Simulation summary

DFT-r2SCAN predicts that COSn₂Ti₄ [P3̄m1, no. 164] has a lightness (L*) of 76, an a* (CIELAB colour) of -1, a yellowness (b*) of 1 and a C*ab of 2.